Computed values

With DFT-r2SCAN, we obtain for HfMoSn2S8 (C2/m) (at 0.5 GPa) a calculated bandgap of 0.00 eV.
Calculations on TiPdZnAl intermetallic (F-43m, cubic) with DFT-PBEsol yield a C44 of 88.12 GPa, a free-carrier plasma energy averaged over all directions of 4.304 eV, a ρ_0λ averaged over transport directions of 12.65 10⁻¹⁶ Ω m² and a Poisson's ratio (Voigt–Reuss–Hill average) of 0.373.